First-principles data

Q: What does BEEF-vdW give for the (010) surface of Ta-Nb-Ru compound Ta2Nb3Ru (space group No. 65) (film thickness 20.4 Å)?
A: The E_vac − EF is 4.58 eV.

Task: estimate the GGA-PBEsol result for the (110) surface of Y-Au-Zn compound Y3Au2Zn (space group No. 123) (film thickness 10.1 Å).
Answer: E_vac − EF 3.45 eV

Q: What does GGA-PBEsol give for a (110) film of Co2ZnSi (about 11 Å thick (on the ordered crystal's own axes), with Fe for the outermost Co)?
A: The E_vac − EF is 4.87 eV.

Task: estimate the HSE06 result for the (10-10) surface of TaAgS2 (tantalum silver sulfide) (space group No. 194) (film thickness 5.7 Å) (remark: doubtful).
Answer: E_vac − EF 4.49 eV

Task: estimate the LDA result for the (100) surface of Ag-Cu compound Ag3Cu (space group No. 129) (film thickness 4.3 Å) (remark: doubtful).
Answer: E_vac − EF 4.42 eV

Q: What does HSE06 give for the (100) surface of Ca-Fe-Sn compound CaFeSn3 (space group No. 107) (film thickness 7.1 Å) (remark: doubtful: the cells may differ in a second way, such as a distortion that only some of them made, so their differences needn't come from the stated change)?
A: The E_vac − EF is 3.90 eV.

Q: What does r²SCAN give for the (100) surface of ScNiC2 (scandium nickel carbide) (space group No. 129) (film thickness 10.0 Å)?
A: The E_vac − EF is 3.72 eV.

Task: estimate the SOGGA result for a slab cut parallel to the (110) plane of Rb2MnCu2Te4 (rubidium manganese copper telluride) (thickness ≈ 8 Å, indices referred to the ordered cell, Se substituted for the outermost Te).
Answer: E_vac − EF 4.00 eV

Q: What does r²SCAN give for the (100) surface of BaPdGe3 (barium palladium germanide) (space group No. 107) (film thickness 6.8 Å)?
A: The E_vac − EF is 3.61 eV.

Task: estimate the HSE06 result for the (110) surface of Sc-Pt-In compound Sc4PtIn3 (space group No. 123) (film thickness 6.8 Å).
Answer: E_vac − EF 3.96 eV

Task: estimate the HSE06 result for the (110) surface of Fe-Co-Ni compound FeCoNi3 (space group No. 107) (film thickness 5.2 Å) (remark: doubtful: the cells may be in different spin or electronic states, so their differences needn't come from the stated change).
Answer: E_vac − EF 4.18 eV

Task: estimate the GGA-PBEsol result for a slab cut parallel to the (110) plane of V-Pt compound VPt8 (t ≈ 12 Å, outermost Pt atoms replaced with Pd).
Answer: E_vac − EF 4.95 eV

Task: estimate the v2-sregTM result for the (11-20) surface of ScAuSi (scandium gold silicide) (space group No. 187) (film thickness 6.3 Å).
Answer: E_vac − EF 4.40 eV

Task: estimate the HSE06 result for a neutral sulfur-site vacancy (next to 1 Sn and 2 Ta) in a sheet of TiSn2TaS8 (titanium tin tantalum sulfide) (supercell size: 36 atoms) (remark: doubtful).
Answer: E_vac − EF 5.44 eV

Task: estimate the r2SCAN+SOC result for the (001) surface of ScPtGe (scandium platinum germanide) (space group No. 62) (film thickness 11.1 Å).
Answer: E_vac − EF 3.49 eV

Q: What does GGA-PBEsol give for the (100) surface of Ta-W compound Ta8W (space group No. 139) (film thickness 4.9 Å)?
A: The E_vac − EF is 3.82 eV.

Task: estimate the r²SCAN result for the (001) surface of HfTiN (hafnium titanium nitride) (space group No. 12) (film thickness 9.7 Å).
Answer: E_vac − EF 3.89 eV

Task: estimate the mBEEF result for a 2D sheet of HfBiTe (hafnium bismuth telluride) (space group No. 166) (3-layer slab) (remark: doubtful).
Answer: E_vac − EF 4.87 eV

Q: What does GGA-PBEsol give for a slab cut parallel to the (11-20) plane of CsReCl6 (cesium rhenium chloride) (thickness ≈ 14 Å, indices referred to the ordered cell, F substituted for the outermost Cl)?
A: The E_vac − EF is 5.85 eV.

Q: What does MS0 give for In2GeSTe2(110) (space group No. 107) (film thickness 11.8 Å) (remark: doubtful)?
A: The E_vac − EF is 4.19 eV.

Q: What does GAM give for a (110) film of MnAu2Zn (about 9 Å thick)?
A: The E_vac − EF is 4.35 eV.

Q: What does r²SCAN give for the (10-10) surface of HfOsAs (space group P-62m) (5.6 Å film)?
A: The E_vac − EF is 4.08 eV.

Q: What does HSE06 give for Sc3PTe(010) (space group No. 11) (film thickness 7.8 Å)?
A: The E_vac − EF is 3.41 eV.

Q: What does HSEsol give for the (110) surface of Ca-Mg-Ag-Ga compound CaMgAgGa (space group No. 216) (film thickness 4.9 Å)?
A: The E_vac − EF is 3.10 eV.

Task: estimate the LDA result for the (110) surface of Nb-W-Mo compound Nb4WMo5 (space group No. 123) (film thickness 4.5 Å).
Answer: E_vac − EF 4.37 eV

Q: What does HSE06 give for the (100) surface of Mo-Ir compound MoIr8 (space group No. 139) (film thickness 12.2 Å)?
A: The E_vac − EF is 4.64 eV.

Task: estimate the MGGAC result for the (11-20) surface of La-Pd-Ga-Al compound LaPdGaAl (space group No. 160) (film thickness 8.5 Å).
Answer: E_vac − EF 3.75 eV

Task: estimate the HSE06 result for a slab cut parallel to the (110) plane of Hf-Pd-Sn compound HfPd2Sn (t ≈ 9 Å, outermost Hf atoms replaced with Mg).
Answer: E_vac − EF 4.39 eV

Task: estimate the GGA-PBEsol result for the (10-10) surface of Ti2Rh3Cu (space group P-3m1) (3.7 Å film).
Answer: E_vac − EF 4.36 eV

Q: What does r²SCAN give for the (010) surface of Nb-Mo-Ru compound Nb3MoRu (space group No. 63) (film thickness 16.1 Å)?
A: The E_vac − EF is 4.02 eV.

Q: What does r²SCAN give for a slab cut parallel to the (001) plane of Cu3V2O8 (copper vanadium oxide) (t ≈ 12 Å, outermost O atoms replaced with S) (remark: doubtful)?
A: The E_vac − EF is 5.95 eV.

Task: estimate the optPBE-vdW result for the (101) surface of HfSb2 (hafnium antimonide) (space group No. 140) (film thickness 9.0 Å).
Answer: E_vac − EF 4.90 eV